DFT results

Within r2SCAN, Mg2MnTiN4 [P2/m] (remark: has imaginary modes) is found to have a most negative phonon frequency of -67 cm^-1 and a high-frequency edge of the phonon DOS of 723 cm^-1.

Within r²SCAN+U+rVV10, FeHfCl6 [C2/c] (remark: has imaginary modes) is found to have a most negative phonon frequency of -155 cm^-1 and a high-frequency edge of the phonon DOS of 332 cm^-1.

Within r²SCAN+U+rVV10, F7 O1 V2 [Cm, No. 8] (remark: has imaginary modes) is found to have a most negative phonon frequency of -22 cm^-1, a high-frequency edge of the phonon DOS of 1117 cm^-1 and a frequency of the highest longitudinal optical (LO) mode at the Γ point of 1117 cm^-1.

Ba3 S8 Ta2 [R-3m, No. 166] was studied in r²SCAN+rVV10 (remark: has imaginary modes), where its most negative phonon frequency equals -46 cm^-1, its high-frequency edge of the phonon DOS equals 488 cm^-1 and its frequency of the highest longitudinal optical (LO) mode at the Γ point equals 488 cm^-1.